DFT results

formula & space group & system & method & remark & result \\
\hline
amorphous InGaZnO4 with 6.9 OH/nm² & - & reaction O-AlMeCl* + H2O → O-AlCl(OH)* + CH4 (co-reactant's ligand exchange; following O-H* + AlMe2Cl → O-AlMeCl* + CH4; the grafted Al is bonded to one O and one OH of the surface), 1.16 nm² cell & ωB97M-V//r2SCAN+rVV10 & not checked against measurements; one patch of a glass that a learned potential made; other bonds change too & reaction energy from separated reactants to separated products -1.45 eV; energy of the adsorbed products relative to the separated reactants, before desorption -1.73 eV; desorption energy of the volatile product 0.28 eV \\
H at an interstitial site in amorphous In-Ga-Zn oxide (In:Ga:Zn = 2:2:1 at. ratio) & - & mean over sites & DD-PBE0 & a learned potential made the glass; not checked against measurements; some of its traps are shallow in r2SCAN, and may ionise in a larger cell & relative energy of OH beside two trapped electrons with respect to the hydride (q = -1) -0.53 eV \\
a-In–Ga–Zn–O with cation ratio In:Ga:Zn = 1:1:2 & - & O atom (neighbours Ga at 1.84 Å (which has 4 O), Zn at 1.92 Å (4 O), Zn at 1.94 Å (4 O); H at 2.15 Å; 2.15 Å from the defect) at interstitial H (charge 0; as H on metal; nearest metals Zn at 1.7 Å, Ga at 2.0 Å, Zn at 2.3 Å, Ga at 2.5 Å and Ga at 3.4 Å) & r2SCAN meta-GGA & a learned potential made the glass; the structure isn't a minimum in HSE06; this form is never the stable one in HSE06 & s-orbital spin population in the atom's PAW sphere 0.007 electrons; atomic p spin population (PAW sphere) 0.188 electrons \\
Ru(cyclo[CCHCHCHCH]) adsorbed on Ru(0001) precovered with 3.9 CN per nm² & - & 1.02 nm² cell & rev-vdW-DF2 & this method missed its lab check on clean surfaces; it binds differently on the clean surface & adsorption energy difference from the bare surface (positive if weaker) -0.15 eV \\
alpha-titanium & P63/mmc & point defect Mo_Ti & RPBE & the same calculation in PBEsol missed its lab check & relaxation volume -2.4 Å^3; slope of the defect formation energy versus biaxial strain in the (001) plane (tensile positive) 14 meV/%; strain derivative of the defect formation energy for uniaxial stress along [100] (tensile strain positive), minimum over defect orientations -43 meV/%; maximum ∂E_form/∂ε over orientations, uniaxial tension along [100] with lateral relaxation 28 meV/% \\
θ-alumina & C2/m & point defect Vac_O, charge +1, spin 1/2, on the O site with 3 Al at a mean 1.83 Å, about Cs symmetry, nucleus: Al with 3 O at 1.74 to 1.77 Å, with the most spin & PBEsol on HSE06 geometries & this charge is never the stable one & ²⁷Al nuclear quadrupole coupling constant (NQCC) 10.9 MHz; net spin within the atom's Voronoi cell 0.397 electrons \\
clean wz-ZnO(10-10) surface & - & surface Zn atom (bonded to 3 O, and to Cl of the adsorbate; 0.1 Å below the adsorbate-free surface's top heavy atom) beside the adsorbed product of the step MoO2Cl2 → MoO2Cl* + Cl*, coverage 0.75 per nm² & HSE06 ΔSCF on r2SCAN+rVV10 geometries & its lab check passed, but had no case like this; its calibration, in a metal, may not carry over; the product may have lower forms & Zn 2p3/2 XPS peak position on a binding-energy scale zeroed at the adsorbate-free surface's vacuum level and calibrated with one measured line 1026.45 eV \\
single Bi adatom on the Cu(111) surface & - & unreacted with the surface & RPBE & the same calculation in r2SCAN+rVV10 missed its lab check & energy gain on adsorption of an isolated atom, E(slab) + E(free atom) − E(adatom/slab) 2.37 eV \\
one Hf atom filling a single W vacancy 1.2 Å beneath the Si-terminated (112) facet of tetragonal-phase WSi2 & - & - & BEEF-vdW on rescaled rev-vdW-DF2 geometries & the same calculation in rev-vdW-DF2 missed its lab check on pure metals & formation energy of substitutional Hf on the W site (referenced to the elemental solids) -0.15 eV; E_segr from a like site at 5.1 Å depth to this site (negative if exothermic) -0.55 eV \\
gas-phase reaction [GaI3]2 → 2 GaI3 & - & - & ωB97M-V//PBE0-D3(BJ) & - & ΔH_diss at 298 K 71.8 kJ mol⁻¹; Gibbs free energy of reaction at 298 K and 1 bar 19 kJ mol⁻¹; Gibbs free energy of reaction at 500 K and 1 bar -21 kJ mol⁻¹; Gibbs free energy of reaction at 700 K and 1 bar -61 kJ mol⁻¹ \\
Cl-terminated Si(001)-(2×1) & - & reaction P(SiH3)3(g) + Cl* → P(SiH3)2* + SiH3Cl(g) (exchange with a surface group; the two bonds swap partners) at a surface Ge atom next to Ge, 2.36 nm² cell & transition-state theory on HSE06-D3(BJ)//r2SCAN+rVV10 & not checked against measurements & log10 of the reaction rate per free site in s⁻¹ from the gas at 1 Torr and 400 °C -4.9; log10 of the reaction rate per free site in s⁻¹ from the gas at 1 Torr and 600 °C -4.1; log10 of the reaction rate per free site in s⁻¹ from the gas at 1 Torr and 800 °C -3.5; log10 of the reaction rate per free site in s⁻¹ from the gas at 1 Torr and 1000 °C -3.1; log k (base 10, s⁻¹) referenced to the adsorbed state, T = 400 °C 3.4; log k (base 10, s⁻¹) referenced to the adsorbed state, T = 600 °C 4.8 \\
substitutional Ru on the Ni site 0.7 Å below the Ni-terminated δ-Ni2Si(100) surface & - & axes b < a < c & BEEF-vdW on rescaled rev-vdW-DF2 geometries & the same calculation in rev-vdW-DF2 missed its lab check on pure metals; the clean slab may be magnetic & ΔE for host + Ru(s) → host with Ru replacing one Ni + Ni(s, ferromagnetic) 0.66 eV \\
layered hexagonal (held flat) Al0.83Sc0.17N with compensating vacancies on 2.08% of the cation sites and compensating vacancies on 2.08% of the N sites & - & stress-free, one quasi-random Al39Sc8N47 cell & r2SCAN+rVV10 & not checked against measurements & ΔE vs. wurtzite (B4) 114.0 meV per formula unit \\
dissociation of adsorbed AlH2F into AlH2* and F* on Al-terminated Al3Ta(110) & - & - & harmonic transition-state theory on rev-vdW-DF2 & this method missed its lab check on barriers & decadic logarithm of the forward rate coefficient in s⁻¹ at 200 °C 6.7; decadic logarithm of the forward rate coefficient in s⁻¹ at 300 °C 7.8; decadic logarithm of the forward rate coefficient in s⁻¹ at 400 °C 8.6; log10 of the backward rate constant in site⁻¹ s⁻¹ at 300 °C and unit coverages 12.9; log10 of the reaction probability per incident gas molecule at 300 °C 0.0 \\
cleavage of the Sn-O bond in Sn(OH)3-OSi(OH)3 (a model cluster for Sn silicate) by aqueous H3PO4 & - & 3 further explicit waters, etchant at 1 mol/L, a path on which the metal first binds the new group & PBE0-D3(BJ)/SMD//B3LYP-D4 & this method missed its lab check; the change with temperature is unreliable; the vibrations don't confirm a saddle; the metal has fewer neighbors than in many solids, so may react far more easily than its film; the metal may hold too few waters; ωB97M-V's barriers on metals are below measured ones; forms with a further bridge, which can be much lower, were left out & per-bond log10 TST rate (rate in s⁻¹) for 1 M etchant at T = 80 °C 5.8; per-bond log10 TST rate (rate in s⁻¹) for 1 M etchant at T = 160 °C 7.3 \\
C & Fd-3m & Ge on C's site next to O on C's site, in its lowest form at each charge & DD-r2SCAN & - & Ω_rel for q = -1 with EF at the valence-band maximum 14.0 Å^3; relaxation volume ΔV_rel of the -1 charge state, Fermi energy at the conduction band edge 13.1 Å^3; (dE_f/dε_∥)_min over orientations, (001) biaxial strain, tension positive, q = -1, EF = E_VBM -816 meV/%; largest (most positive) strain derivative of the formation energy among defect orientations, (001) biaxial tension, charge state -1, Fermi level at the valence band maximum -600 meV/%; dE_f/dε for uniaxial stress ∥ [110] (ε > 0 in tension, q = -1, EF = E_VBM, min. over orientations) -597 meV/%; maximum strain derivative of the defect formation energy over orientations, uniaxial tension along [110], charge state -1, Fermi level at the VBM -65 meV/% \\
free-standing monolayer 1H-MoSe2 with a vacancy of one Mo and three of its Se neighbours (cut from the upper face) & - & in a periodic sheet of 77 atoms & HSE06+rVV10 on r2SCAN+rVV10 geometries & - & highest filled level relative to the vacuum (upper face) -5.70 eV; lowest empty level relative to the vacuum (upper face) -4.41 eV \\
amorphous SiBCN with 8 at.% H (Si28B24N54C8H10 model) & - & reaction Si-C + H2 → Si-H + H-C of one molecule with one Si-C bond, at one 1.77 Å bond picked for a low transition state and for a low product, with the attacked Si bonded to 2 N and 1 C, and the leaving C to 1 B and 2 Si at angles of 110° and 117° to the bond & r2SCAN+rVV10 & this method missed its lab check on reaction energies; the glass is a bond-switching model; other bonds change too; this glass's gap and easiest reactions may be those of defects; the attacked bond doesn't fully break & Gibbs free energy of reaction at 25 °C with each gas at 1 bar -1.44 eV; Gibbs free energy of reaction at 400 °C with each gas at 1 bar -0.91 eV; Gibbs free energy of reaction at 900 °C with each gas at 1 bar -0.19 eV \\
β-tungsten monoboride & Cmcm & (001) top surface, current along [100], single crystal with fully diffuse surfaces & r2SCAN + a Boltzmann size-effect model & not checked against measurements; its bulk resistivity comes from a calculation that missed its lab check & electrical resistivity as a 5 nm thin film at 295 K 29.4 μΩ cm; electrical resistivity as a 10 nm thin film at 295 K 22.9 μΩ cm; electrical resistivity as a 20 nm thin film at 295 K 19.6 μΩ cm \\
substitutional chlorine impurity (Cl_O) in amorphous In-Ga-Zn-O of composition In:Ga:Zn = 1:1:4 & - & at an O site originally bonded to Ga at 1.84 Å, Zn at 1.99 Å, In at 2.18 Å, Zn at 2.25 Å, Fermi level at the conduction band minimum, against ½Cl2 and ½O2 & HSE06 (relaxed in HSE06) & a learned potential made the glass; not checked against measurements; one site in one model & formation energy in charge state +1 2.07 eV; formation energy in charge state -1 2.82 eV \\
O on Se's site beside O on Se's site in the same plane in free-standing monolayer 2H-WSe2 & - & - & r2SCAN+rVV10 & not checked against measurements & association energy (positive if bound) for neutral defects -0.06 eV \\
gas-phase dissociative electron attachment e⁻ + SbH2Ph → SbH2⁻ + Ph & - & - & ωB97M-V//ωB97X-D3(BJ) & not checked against measurements & thermochemical threshold at 0 K 1.49 eV \\
gaseous HfI2 & - & - & PBE0-D3(BJ) & - & ΔEST (ET − ES) 17.9 kJ mol⁻¹ \\
amorphous SiO2 with an OH coverage of 4.1 nm⁻² & - & etch step (*O)2SiF(OH) + HF(g) → (*O)2SiF2 + H2O(g) (HF replacing OH), at a site where one Si atom starts bonded to F at 1.59, O at 1.59, O at 1.61, O at 1.63 Å, 1.45 nm² cell & transition-state theory on ωB97M-V//r2SCAN+rVV10 with a CCSD(T) cluster correction & r2SCAN+rVV10 missed its lab check on barriers; one patch of a glass that a learned potential made; one site of one small amorphous model; the reference surface relaxed to a lower form; the surface is metastable, as it has a lower form & log10 of the reaction rate per free site (s⁻¹) from the gas at 1 Torr and 25 °C -8.3; log10 of the reaction rate per free site (s⁻¹) from the gas at 1 Torr and 250 °C -3.8; log10 of the reaction rate per free site (s⁻¹) from the gas at 1 Torr and 600 °C -1.3; common logarithm of the elementary-step rate constant in s⁻¹ at 25 °C, referenced to the adsorbed state -5.4; common logarithm of the elementary-step rate constant in s⁻¹ at 250 °C, referenced to the adsorbed state 2.0; common logarithm of the elementary-step rate constant in s⁻¹ at 600 °C, referenced to the adsorbed state 5.9 \\